Q: What does r²SCAN give for the (103) surface of YMnCoSi2 (P4/nmm)?
A: The work function φ is 3.93 eV.

Q: What does PBEsol give for a (010)-oriented surface of Sn4CrNb (F222)?
A: The work function φ is 4.25 eV.

Task: estimate the r²SCAN result for a (001)-oriented surface of AgPt4Mn (P4/mmm).
Answer: work function φ 4.17 eV

Q: What does r²SCAN give for a (100)-oriented surface of RhSc3C4 (Immm)?
A: The work function φ is 3.79 eV.

Task: estimate the r²SCAN result for a (211)-oriented surface of PtNi (Pmma).
Answer: work function φ 5.06 eV

Q: What does r2SCAN+rVV10 give for a (0001)-oriented surface of Sn2MgSb2 (R-3m)?
A: The work function φ is 4.21 eV.

Task: estimate the r2SCAN+rVV10 result for a (10-10)-oriented surface of Cr6SbSe5 (P-62m).
Answer: work function φ 4.45 eV

Q: What does r²SCAN give for a (110)-oriented surface of Fe3Mn (Fm-3m)?
A: The work function φ is 4.57 eV.

Q: What does r²SCAN give for a (110)-oriented surface of CoLaGe (I41md)?
A: The work function φ is 3.46 eV.

Task: estimate the r²SCAN result for a (110)-oriented surface of AlFeMnTi (F-43m).
Answer: work function φ 4.47 eV

Q: What does r²SCAN give for the (111) surface of Heusler Co2FeGe (Fm-3m)?
A: The work function φ is 4.68 eV.

Q: What does r²SCAN give for a (111)-oriented surface of Be3SiB2 (Pn-3m)?
A: The work function φ is 3.75 eV.

Task: estimate the r²SCAN result for a (100)-oriented surface of Co4Mn2B3 (Pmma).
Answer: work function φ 4.30 eV

Q: What does r²SCAN give for a (110)-oriented surface of CuMn4 (I4/mmm)?
A: The work function φ is 4.59 eV.

Q: What does r²SCAN give for a (011)-oriented surface of RuTi2Sr2N5 (Immm)?
A: The work function φ is 2.42 eV.

Q: What does r²SCAN give for a (11-20)-oriented surface of GaPdMn (P63/mmc)?
A: The work function φ is 4.70 eV.

Task: estimate the r²SCAN result for a (0001)-oriented surface of Mo6AlNiMg3N12 (P312).
Answer: work function φ 4.10 eV

Q: What does r²SCAN give for a (011)-oriented surface of IrGe (Pnma)?
A: The work function φ is 4.74 eV.

Task: estimate the r2SCAN+rVV10 result for a (60-1)-oriented surface of SnZn2Sb2 (C2/m).
Answer: work function φ 4.72 eV

Task: estimate the r²SCAN result for a (101)-oriented surface of Ga6PdRu5 (Immm).
Answer: work function φ 4.38 eV

Task: estimate the r²SCAN result for a (201)-oriented surface of In3MnTi4 (P4/mmm).
Answer: work function φ 4.31 eV

Q: What does r²SCAN give for a (110)-oriented surface of CrMo3 (P4/nmm)?
A: The work function φ is 4.58 eV.

Task: estimate the r²SCAN result for the (011) surface of Ni2CrS4 (Imma).
Answer: work function φ 5.73 eV

Task: estimate the r²SCAN result for a (121)-oriented surface of ReYN3 (Pnma).
Answer: work function φ 4.27 eV

Task: estimate the r²SCAN result for a (112)-oriented surface of HfSc3H8 (I4/mmm).
Answer: work function φ 3.16 eV

Task: estimate the r²SCAN result for a (150)-oriented surface of ZnZr2N (Cmcm).
Answer: work function φ 3.46 eV

Task: estimate the r²SCAN result for the (100) surface of Ni2Pd3 (P4/nmm).
Answer: work function φ 4.50 eV

Q: What does r²SCAN give for the (0001) surface of Mn5Ge3 (P63/mcm)?
A: The work function φ is 3.99 eV.

Task: estimate the PBEsol result for a (100)-oriented surface of Be4CrH4 (I4/mmm) (spin polarisation off).
Answer: work function φ 3.74 eV

Q: What does r²SCAN give for a (21-1)-oriented surface of Ti4HfN (C2/c)?
A: The work function φ is 3.49 eV.

Task: estimate the r²SCAN result for the (100) surface of Ru2WO6 (P-421m).
Answer: work function φ 5.46 eV

Task: estimate the r²SCAN result for a (111)-oriented surface of Ru3Hf (Pm-3m).
Answer: work function φ 4.47 eV